Calculated properties

According to PET-MAD-S 1.6 (machine-learned potential), LaYSc2Pt4 (P4/mmm) has an energy of mixing from YScPt2 and LaScPt2 in the P4/mmm structure of 20.29 meV/atom.